We ran r2SCAN meta-GGA on germanium replacing aluminum (Ge(Al)) in intermetallic TiTcPtAl (space group F-43m) (dopant: Ge, 12.5%) and found that its cell length a is 6.132 Å, its average distance from the dopant site to its 8 nearest neighbors is 2.663 Å and its lattice volume change on a per-atom basis is 0.160 %.

We ran r2SCAN meta-GGA on beryllium replacing cadmium (Be(Cd)) in hexagonal CdTe (site fraction 1/18) and found that its cell length a is 4.597 Å, its c-axis lattice parameter is 7.547 Å, its average distance from the dopant site to its 4 nearest neighbors is 2.516 Å and its lattice volume change on a per-atom basis is -2.377 %.

When iron replacing tantalum (Fe(Ta)) in 2Ha-TaSe2 (site fraction 1/8) is calculated with rVV10, the cell length a is 3.470 Å, the c-axis lattice parameter is 12.99 Å, the average distance from the dopant site to its 6 nearest neighbors is 2.517 Å and the lattice volume change on a per-atom basis is -2.021 %.

We ran r2SCAN meta-GGA on beryllium zinc selenide (BeZn3Se4) (space group I-42m) and found that its cell length a is 5.549 Å and its c-axis lattice parameter is 11.05 Å.

When phosphorus replacing arsenic (P(As)) in Pd7InSb2As2 (space group C2/m) (site fraction 1/8) is calculated with r2SCAN meta-GGA, the cell length a is 5.522 Å, the cell length b is 5.523 Å, the c-axis lattice parameter is 15.40 Å, the average distance from the dopant site to its 5 nearest neighbors is 2.345 Å and the lattice volume change on a per-atom basis is -0.494 %.

When lanthanum replacing plutonium (La(Pu)) in plutonium iron boride (PuFe3B2) (space group P6/mmm) (dopant: La, 25%) is calculated with DFT (PBEsol) (remark: doubtful), the cell length a is 5.116 Å, the c-axis lattice parameter is 2.816 Å, the average distance from the dopant site to its 20 nearest neighbors is 2.941 Å and the lattice volume change on a per-atom basis is 1.834 %.

We ran DFT (PBEsol) on rock-salt NdP and found that its cell length a is 5.775 Å. When NdP (Fm-3m) is measured, a = 5.84 Å (rock salt).

When MgHgSi2As4 (space group I-4) is calculated with r2SCAN meta-GGA, the cell length a is 5.901 Å and the c-axis lattice parameter is 10.88 Å.